Calculations on an O atom (bonded to 1 In and 3 Zn at 1.97 to 2.05 Å) in amorphous indium zinc oxide with an atomic In:Zn ratio of 1:2 (quenched structure 5, no defects) with r2SCAN with semicore states (remark: such values missed their lab check; a learned potential made the glass) yield a C_Q (e²qQ/h) of ¹⁷O of -3.14 MHz. Calculations on an O atom (bonded to 4 In at 2.08 to 2.39 Å) in amorphous indium zinc oxide with an atomic In:Zn ratio of 5:1 (quenched structure 3, no defects) with LAK on r2SCAN geometries (remark: such values missed their lab check; a learned potential made the glass) yield a C_Q (e²qQ/h) of ¹⁷O of -1.54 MHz. Calculations on an O atom (bonded to 3 In and 1 Ga; 3.96 Å from the defect) at an O vacancy holding one H (charge -1; as H on metal; the missing O was bonded to 2 In and 2 Zn; nearest metals Zn at 1.9 Å, In at 2.2 Å, In at 2.3 Å, Zn at 2.3 Å and Zn at 3.0 Å) in amorphous In-Ga-Zn oxide (In:Ga:Zn = 3:1:1) with LAK on r2SCAN geometries (remark: such values missed their lab check; a learned potential made the glass; it may ionize in a larger cell; metals trap two of the electrons, and in HSE06 such forms are almost never as stable as charge +1) yield a C_Q (e²qQ/h) of ¹⁷O of 3.06 MHz. With DFT (r2SCAN), we obtain for an O atom (bonded to 2 Ga and 1 Zn; 2.79 Å from the defect) at interstitial H (charge +1; as a hydroxyl; nearest metals Zn at 2.4 Å, Ga at 2.5 Å, In at 2.7 Å, Zn at 2.8 Å and Zn at 2.9 Å) in amorphous multicomponent oxide with In, Ga and Zn cations in a mole ratio of 1:2:1 (remark: such values missed their lab check; a learned potential made the glass) a C_Q (e²qQ/h) of ¹⁷O of 4.34 MHz and a quadrupolar asymmetry of 0.89. With LAK on r2SCAN geometries, we obtain for an O atom (bonded to 3 In and 1 Ga; 3.68 Å from the defect) at an O vacancy (charge 0; the missing O was bonded to 3 In and 1 Ga; nearest metals In at 1.7 Å, Ga at 2.1 Å, In at 2.3 Å, In at 2.4 Å and Ga at 3.0 Å) in amorphous indium gallium oxide with an atomic In:Ga ratio of 1:2 (remark: such values missed their lab check; a learned potential made the glass) a C_Q (e²qQ/h) of ¹⁷O of 1.38 MHz. With DFT (r2SCAN), we obtain for an O atom (neighbours In at 2.04 Å (which has 5 O), In at 2.07 Å (5 O), In at 2.15 Å (6 O); 2.74 Å from the defect) at an O vacancy holding one H (charge -1; as H on metal; the missing O was bonded to 3 In and 1 Zn; nearest metals In at 2.1 Å, In at 2.1 Å, Zn at 2.2 Å, In at 2.6 Å and Zn at 3.7 Å) in amorphous multicomponent oxide with In, Ga and Zn cations in a mole ratio of 10:1:1 (remark: such values missed their lab check; a learned potential made the glass; it may ionize in a larger cell; metals trap two of the electrons, and in HSE06 such forms are almost never as stable as charge +1; the sign means little, as η is near 1) a C_Q (e²qQ/h) of ¹⁷O of 4.48 MHz and a quadrupolar asymmetry of 0.98. With LAK on r2SCAN geometries, we obtain for an O atom (bonded to 3 Ga; 2.21 Å from the defect) at an O vacancy holding one H (charge +1; as H on metal; the missing O was bonded to 2 Ga and 1 Zn; nearest metals Ga at 1.5 Å, Ga at 2.1 Å, Zn at 2.3 Å, Ga at 3.3 Å and Ga at 3.4 Å) in amorphous gallium zinc oxide with an atomic Ga:Zn ratio of 1:1 (remark: such values missed their lab check; a learned potential made the glass) a C_Q (e²qQ/h) of ¹⁷O of 6.10 MHz. Calculations on an O atom (bonded to 2 In and 1 Zn; 2.61 Å from the defect) at interstitial H (charge -1; as H on metal; nearest metals Zn at 1.7 Å, In at 2.0 Å, Zn at 2.5 Å, In at 3.1 Å and In at 3.3 Å) in amorphous indium zinc oxide with an atomic In:Zn ratio of 2:1 with HSE06 on r2SCAN geometries (remark: such values missed their lab check; a learned potential made the glass; usually not the lowest form at this charge; includes a lasting rearrangement of the glass; the sign means little, as η is near 1) yield a C_Q (e²qQ/h) of ¹⁷O of 3.25 MHz. With LAK on r2SCAN geometries, we obtain for an O atom (bonded to 3 Ga at 1.87 to 2.05 Å) in Ga$_{2}$O$_{3}$ in the amorphous phase (quenched structure 5, no defects) (remark: such values missed their lab check; a learned potential made the glass) a C_Q (e²qQ/h) of ¹⁷O of -4.03 MHz. Calculations on an O atom (bonded to 2 In and 1 Zn; to 2 In, 1 Ga and 1 Zn without the defect; 2.95 Å from the defect) at an O vacancy with one H 2.1 Å away (charge -1; as H on metal; the missing O was bonded to 2 In, 1 Ga and 1 Zn; the metals nearest to the vacant site are In at 1.3 Å, In at 2.1 Å, Ga at 2.3 Å, Zn at 2.7 Å and Ga at 3.4 Å) in InGaZnO$_{4}$ (amorphous, quench rate = 3 K/ps) with DFT (r2SCAN) (remark: such values missed their lab check; a learned potential made the glass; metals trap two of the electrons, and in HSE06 such forms are almost never as stable as charge +1) yield a C_Q (e²qQ/h) of ¹⁷O of -2.90 MHz and a quadrupolar asymmetry of 0.67. Calculations on an O atom (bonded to 2 In and 1 Ga; 2.67 Å from the defect) at interstitial H (charge -1; as H on metal; nearest metals In at 2.0 Å, In at 2.0 Å, Ga at 2.6 Å, Zn at 3.2 Å and In at 3.3 Å) in amorphous multicomponent oxide with In, Ga and Zn cations in a mole ratio of 2:3:1 with LAK on r2SCAN geometries (remark: such values missed their lab check; a learned potential made the glass; usually not the lowest form at this charge) yield a C_Q (e²qQ/h) of ¹⁷O of 3.10 MHz. Calculations on an O atom (of a hydroxyl; neighbours Zn at 2.05 Å (which has 4 O), In at 2.18 Å (6 O), In at 2.22 Å (5 O); H at 1.020 Å; 1.02 Å from the defect) at interstitial H (charge +1; as a hydroxyl; nearest metals Zn at 2.2 Å, In at 2.5 Å, Zn at 2.5 Å, In at 2.5 Å and In at 2.6 Å) in amorphous multicomponent oxide with In, Ga and Zn cations in a mole ratio of 5:1:6 with LAK on r2SCAN geometries (remark: such values missed their lab check; a learned potential made the glass) yield a C_Q (e²qQ/h) of ¹⁷O of -3.67 MHz and a quadrupolar asymmetry of 0.34. Calculations on an O atom (bonded to 1 In, 1 Ga and 2 Zn at 1.90 to 2.28 Å) in amorphous multicomponent oxide with In, Ga and Zn cations in a mole ratio of 1:3:6 (quenched structure 5, no defects) with r2SCAN with semicore states (remark: such values missed their lab check; a learned potential made the glass) yield a C_Q (e²qQ/h) of ¹⁷O of -2.03 MHz. Calculations on an O atom (bonded to 2 In and 1 Ga; 2.57 Å from the defect) (the lower in coupling of 2 such) at interstitial H (charge +1; as a hydroxyl; nearest metals In at 2.7 Å, In at 2.7 Å, In at 2.8 Å, Ga at 3.1 Å and In at 3.5 Å) in amorphous In-Ga oxide (In:Ga = 3:1) with LAK on r2SCAN geometries (remark: such values missed their lab check; a learned potential made the glass) yield a C_Q (e²qQ/h) of ¹⁷O of 3.59 MHz. With LAK on r2SCAN geometries, we obtain for an O atom (bonded to 3 In and 1 Ga at 2.01 to 2.26 Å) in amorphous In-Ga oxide (In:Ga = 2:1) (defect-free, quenched sample 8) (remark: such values missed their lab check; a learned potential made the glass) a C_Q (e²qQ/h) of ¹⁷O of -2.29 MHz. With LAK on r2SCAN geometries, we obtain for an O atom (bonded to 2 In, 1 Ga and 1 Zn; 3.93 Å from the defect) at interstitial H (charge +1; as a hydroxyl; nearest metals Zn at 2.4 Å, Zn at 2.4 Å, In at 2.5 Å, In at 2.6 Å and In at 2.7 Å) in amorphous In-Ga-Zn oxide (In:Ga:Zn = 2:1:3) (remark: such values missed their lab check; a learned potential made the glass) a C_Q (e²qQ/h) of ¹⁷O of -2.18 MHz. With HSE06 on r2SCAN geometries, we obtain for an O atom (bonded to 1 In and 2 Ga; 3.63 Å from the defect) at an O vacancy holding one H (charge -1; as H on metal; the missing O was bonded to 1 In and 3 Ga; nearest metals Ga at 1.8 Å, Ga at 2.0 Å, In at 2.5 Å, Ga at 2.5 Å and Ga at 3.1 Å) in amorphous multicomponent oxide with In, Ga and Zn cations in a mole ratio of 1:4:1 (remark: such values missed their lab check; a learned potential made the glass; metals trap two of the electrons, and in HSE06 such forms are almost never as stable as charge +1) a C_Q (e²qQ/h) of ¹⁷O of -5.95 MHz. Calculations on an O atom (bonded to 2 In and 1 Ga at 1.88 to 2.15 Å) in amorphous indium gallium oxide with an atomic In:Ga ratio of 1:5 (quenched structure 3, no defects) with r2SCAN with semicore states (remark: such values missed their lab check; a learned potential made the glass) yield a C_Q (e²qQ/h) of ¹⁷O of 5.48 MHz. Calculations on an O atom (bonded to 2 Ga and 1 Zn; 3.53 Å from the defect) at interstitial H (charge -1; as a hydroxyl; nearest metals Ga at 2.4 Å, Zn at 2.6 Å, Zn at 2.7 Å, Zn at 3.1 Å and Ga at 3.2 Å) in amorphous Ga-Zn oxide (Ga:Zn = 2:1) with LAK on r2SCAN geometries (remark: such values missed their lab check; a learned potential made the glass; metals trap two of the electrons) yield a C_Q (e²qQ/h) of ¹⁷O of 5.64 MHz. With LAK on r2SCAN geometries, we obtain for an O atom (neighbours Ga at 1.85 Å (which has 4 O), Zn at 1.97 Å (4 O), Zn at 2.01 Å (4 O), Zn at 2.03 Å (3 O); 3.35 Å from the defect) at an O vacancy (charge 0; the missing O was bonded to 4 Zn; nearest metals Zn at 1.5 Å, Zn at 1.7 Å, Zn at 2.4 Å, Zn at 2.9 Å and Zn at 3.0 Å) in amorphous gallium zinc oxide with an atomic Ga:Zn ratio of 1:5 (remark: such values missed their lab check; a learned potential made the glass; includes a lasting rearrangement of the glass) a C_Q (e²qQ/h) of ¹⁷O of -1.61 MHz and a quadrupolar asymmetry of 0.76. With LAK on r2SCAN geometries, we obtain for an O atom (bonded to 3 In; 3.27 Å from the defect) (the lower in coupling of 2 such) at interstitial H (charge -1; as a hydroxyl; nearest metals In at 2.7 Å, In at 2.8 Å, In at 2.9 Å, In at 3.2 Å and In at 3.7 Å) in In$_{2}$O$_{3}$ in the amorphous phase (remark: such values missed their lab check; a learned potential made the glass; metals trap two of the electrons, and in HSE06 such forms are almost never as stable as charge +1) a C_Q (e²qQ/h) of ¹⁷O of 5.70 MHz. With DFT (r2SCAN), we obtain for an O atom (bonded to 3 Ga; 3.93 Å from the defect) at an O vacancy (charge +2; the missing O was bonded to 1 In and 2 Ga; nearest metals Ga at 2.1 Å, In at 2.3 Å, Ga at 2.4 Å, Ga at 3.0 Å and In at 3.5 Å) in amorphous indium gallium oxide with an atomic In:Ga ratio of 1:1 (remark: such values missed their lab check; a learned potential made the glass) a C_Q (e²qQ/h) of ¹⁷O of 5.57 MHz and a quadrupolar asymmetry of 0.48. Calculations on an O atom (bonded to 4 Zn; 2.90 Å from the defect) at interstitial H (charge -1; as H on metal; nearest metals Zn at 1.6 Å, Zn at 1.9 Å, Zn at 2.1 Å, Zn at 3.0 Å and Zn at 3.1 Å) in amorphous indium zinc oxide with an atomic In:Zn ratio of 1:5 with LAK on r2SCAN geometries (remark: such values missed their lab check; a learned potential made the glass; usually not the lowest form at this charge) yield a C_Q (e²qQ/h) of ¹⁷O of -1.81 MHz. Calculations on an O atom (bonded to 3 Ga; 3.74 Å from the defect) at an O vacancy holding two H (charge 0; as two H on metals; the missing O was bonded to 3 Ga; nearest metals Ga at 1.7 Å, Ga at 1.9 Å, Ga at 2.3 Å, Ga at 3.3 Å and Ga at 3.4 Å) in amorphous gallium zinc oxide with an atomic Ga:Zn ratio of 5:1 with DFT (r2SCAN) (remark: such values missed their lab check; a learned potential made the glass) yield a C_Q (e²qQ/h) of ¹⁷O of 3.43 MHz and a quadrupolar asymmetry of 0.77.